Calculated properties

- rhombohedral Ti₈O₁₃ (R3̄), element: Ti: r2SCAN mean screening shift of the Ti 2p3/2 core level 0.06 eV